{"compound": "Na2ZnH4", "space_group": "Pnma", "method": "r2SCAN shifted to the HSE06 gap", "refractive index at 589 nm (along a)": 1.81, "refractive index at 589 nm (along b)": 1.82, "refractive index at 589 nm (along c)": 1.82}
{"compound": "AlSc3", "space_group": "Pm-3m, no. 221", "method": "r²SCAN", "unscreened plasma energy of free electrons [eV]": 2.93, "lowest plasmon [eV]": 13.39, "plasmonic quality −ε1/ε2 at 633 nm": 0.43, "sunlight absorbed by an opaque piece [%]": 42, "daylight through a 10 nm film [%]": 34, "mean interband ε2 from 800 to 2500 nm": 36}
{"compound": "Hf2ZrSn", "space_group": "Cmcm", "method": "r²SCAN", "mean Bader basin volume (Hf) [Å³]": 19.9, "mean Bader basin volume (Zr) [Å³]": 18.7, "mean Bader basin volume (Sn) [Å³]": 32.8}
{"compound": "AlGeTa", "space_group": "C2/c, no. 15", "method": "r²SCAN", "absorption of a small sphere in water (400 to 700 nm) [μm²/μm³]": 11, "absorption of a small sphere in water (700 to 1350 nm) [μm²/μm³]": 5.2}